First-principles data

[DFT (LDA)] D03 Mn3Si, +0.5% biaxial strain in the (001) plane: density of states within about 0.2 eV of the Fermi level = 1.233 states/eV per atom, mean Fermi velocity = 1.688 10⁵ m/s, spin polarisation near the Fermi level = 52.26 %, largest spin moment on one atom = 1.787 μB [experimental value: unstrained Mn3Si (D0_3, Fm-3m): ordered moment = 0.19 μB (for Mn, 4.2 K, B/D sites)]
[DFT-r2SCAN] hexagonal PuGaSn in P6/mmm, hexagonal: density of states within about 0.2 eV of the Fermi level = 1.152 states/eV per atom, spin polarisation near the Fermi level = 62.54 %, largest spin moment on one atom = 5.443 μB
[DFT-r2SCAN] tetragonal LiZrPtIn in P4/nmm, tetragonal: density of states within about 0.2 eV of the Fermi level = 0.163 states/eV per atom
[AM05] Ta2Pd3Pt3 in Pmmm: density of states within about 0.2 eV of the Fermi level = 0.356 states/eV per atom
[TASK] Sn2Si7C in R3m: density of states within about 0.2 eV of the Fermi level = 0.060 states/eV per atom
[rev-vdW-DF2] trigonal Ti2SnS3Se3 in P3m1, trigonal, -1.5% uniaxial strain along [1-100], other dimensions held: density of states within about 0.2 eV of the Fermi level = 0.205 states/eV per atom, energy relative to the unstrained cell = 2.121 meV/atom, uniaxial stress, positive in tension = -1.865 GPa
[DFT-HSE06] tetragonal ordered SrHf0.5Ti0.5Se3 in P4mm, tetragonal, at 1 GPa: density of states within about 0.2 eV of the Fermi level = 0.069 states/eV per atom
[DFT-PBEsol] hexagonal BaMgSi in P63/mmc, hexagonal: density of states within about 0.2 eV of the Fermi level = 0.109 states/eV per atom, shear modulus (Hill average) = 26.71 GPa, Young's modulus (Hill average) = 64.43 GPa, elastic constant C11 = 92.05 GPa, elastic constant C12 = 23.10 GPa, elastic constant C13 = 24.90 GPa
[DFT (LDA)] PdGa in Pm-3m: density of states within about 0.2 eV of the Fermi level = 0.323 states/eV per atom, mean Fermi velocity = 8.942 10⁵ m/s, shear modulus (Hill average) = 30.68 GPa, Young's modulus (Hill average) = 86.98 GPa, elastic constant C11 = 195.3 GPa, elastic constant C12 = 165.9 GPa
[DFT-r2SCAN] TaCoNiAl in F-43m (remark: doubtful: a missing or small moment may come from starting with too little spin, or none): density of states within about 0.2 eV of the Fermi level = 0.944 states/eV per atom, mean Fermi velocity = 2.292 10⁵ m/s
[revTPSS] Pt7Pd in Fm-3m, at 6 GPa: density of states within about 0.2 eV of the Fermi level = 1.815 states/eV per atom
[DFT (LDA)] 1T-ZrTe2 in P-3m1: density of states within about 0.2 eV of the Fermi level = 0.344 states/eV per atom, mean Fermi velocity = 5.645 10⁵ m/s
[WC] Ag2CuIn in P3m1, at 12 GPa (remark: doubtful): density of states within about 0.2 eV of the Fermi level = 0.245 states/eV per atom, mean Fermi velocity = 11.24 10⁵ m/s
[DFT-r2SCAN] tetragonal RbCuCrTe2 in I-4m2, tetragonal: density of states within about 0.2 eV of the Fermi level = 0.397 states/eV per atom, spin polarisation near the Fermi level = 100 %
[DFT (LDA)] hexagonal Mo4AuGeC2 in P-6m2, hexagonal, -0.8% uniaxial strain along [11-20]: density of states within about 0.2 eV of the Fermi level = 0.567 states/eV per atom
[DFT-PBEsol] hexagonal TiWInC in P63mc, hexagonal: density of states within about 0.2 eV of the Fermi level = 0.398 states/eV per atom, shear modulus (Hill average) = 112.6 GPa, Young's modulus (Hill average) = 278.6 GPa, elastic constant C11 = 330.2 GPa, elastic constant C12 = 89.37 GPa, elastic constant C13 = 113.1 GPa
[DFT (LDA)] hexagonal TlIrS2 in P63/mmc, hexagonal: density of states within about 0.2 eV of the Fermi level = 0.260 states/eV per atom, shear modulus (Hill average) = 25.78 GPa, Young's modulus (Hill average) = 70.03 GPa, elastic constant C11 = 147.9 GPa, elastic constant C12 = 81.18 GPa, elastic constant C13 = 66.14 GPa
[MS2] tetragonal WPt6Ga in P4/mmm, tetragonal: density of states within about 0.2 eV of the Fermi level = 0.699 states/eV per atom
[DFT-r2SCAN] hexagonal Zr4PbC2Se in P-6m2, hexagonal: density of states within about 0.2 eV of the Fermi level = 0.333 states/eV per atom, shear modulus (Hill average) = 89.42 GPa, Young's modulus (Hill average) = 220.5 GPa, elastic constant C11 = 255.6 GPa, elastic constant C12 = 78.32 GPa, elastic constant C13 = 79.44 GPa
[rVV10] Fe2Ga2O5 in P-3m1: density of states within about 0.2 eV of the Fermi level = 0.331 states/eV per atom, spin polarisation near the Fermi level = -87.15 %, shear modulus (Hill average) = 44.29 GPa, Young's modulus (Hill average) = 116.4 GPa, elastic constant C11 = 218.8 GPa, elastic constant C12 = 122.3 GPa
[WC] Mo2Ga2C in P63/mmc, +1.6% uniaxial strain along [0001], other dimensions held: density of states within about 0.2 eV of the Fermi level = 0.418 states/eV per atom
[WC] tetragonal TaRh in P4/mmm, tetragonal: density of states within about 0.2 eV of the Fermi level = 0.732 states/eV per atom, mean Fermi velocity = 6.418 10⁵ m/s
[DFT-PBEsol] orthorhombic FePtNi4 in Cmmm, orthorhombic, +4.5% biaxial strain in the (100) plane: density of states within about 0.2 eV of the Fermi level = 1.098 states/eV per atom, spin polarisation near the Fermi level = -64.13 %, largest spin moment on one atom = 2.916 μB, energy relative to the unstrained cell = 32.90 meV/atom, mean in-plane stress, positive in tension = 9.159 GPa
[DFT-r2SCAN] orthorhombic Mo2Co5Ru in Amm2, orthorhombic: density of states within about 0.2 eV of the Fermi level = 0.877 states/eV per atom
[DFT-r2SCAN] tetragonal GdO2 in P42/mnm, tetragonal: density of states within about 0.2 eV of the Fermi level = 0.844 states/eV per atom, spin polarisation near the Fermi level = 100 %, largest spin moment on one atom = 6.798 μB, energy relative to the C2/m structure = 434.3 meV/atom
[r²SCAN+SOC] hexagonal BaGe2 in P6/mmm, hexagonal: density of states within about 0.2 eV of the Fermi level = 0.478 states/eV per atom
[DFT-r2SCAN] monoclinic Sc3CuPd in P2/m, monoclinic: density of states within about 0.2 eV of the Fermi level = 0.849 states/eV per atom
[HSEsol] trigonal Pt3SSe2Te3 in P3m1, trigonal: density of states within about 0.2 eV of the Fermi level = 0.194 states/eV per atom
[DFT (LDA)] cubic NbC in F-43m, cubic: density of states within about 0.2 eV of the Fermi level = 0.515 states/eV per atom, mean Fermi velocity = 5.250 10⁵ m/s
[rSCAN] orthorhombic Ti5Nb in Amm2, orthorhombic: density of states within about 0.2 eV of the Fermi level = 1.199 states/eV per atom
[SCAN+rVV10] trigonal AuIn2SnBi in P3m1, trigonal, +3% biaxial strain in the (0001) plane: density of states within about 0.2 eV of the Fermi level = 0.415 states/eV per atom, mean in-plane stress, positive in tension = 2.158 GPa
[WC] monoclinic AuSb in P21/m, monoclinic (remark: doubtful: it relaxed to a cell whose proportions differ from the given one's by over 8%): density of states within about 0.2 eV of the Fermi level = 0.415 states/eV per atom, mean Fermi velocity = 10.01 10⁵ m/s